DFT results

HgAu2GeTe4 (I-42m), -1% [100] uniaxial strain by GGA-PBEsol → mean density of states in a window of roughly ±0.2 eV centred on EF 0.170 states/eV per atom, E(ε) − E(0) 0.239 meV atom⁻¹, axial stress under uniaxial loading (tensile positive) -0.243 GPa